Task: estimate the HSE06 result for a Cu4PdPt5(110) slab (P4/mmm) (3.9 Å thick) (remark: doubtful).
Answer: N(E) within ~0.2 eV of EF 0.712 states/eV per atom